hybrid DFT (HSE06) run on (110)-oriented orthorhombic Ga2GeO5 surface (No. 58), terminated by 2 O over half a layer of Ga2Ge2O2 and O, from the bulk band edges finished: E_vac − E_CBM = 5.8 eV
hybrid DFT (HSE06) run on (001)-oriented weberite-type La3O7Ta surface, terminated by 2 O over LaTa, from the bulk band edges finished: E_vac − E_CBM = 1.4 eV
hybrid DFT (HSE06) run on (010)-oriented orthorhombic Sc2Te3 surface (No. 70), terminated by Sc2Te3 over Sc2Te3, from the bulk band edges finished: E_vac − E_CBM = 4.4 eV
DFT (r2SCAN) run on (010)-oriented triclinic Mo2RuS4 surface (No. 2), terminated by S over MoS, from the bulk band edges finished: E_vac − E_CBM = 4.6 eV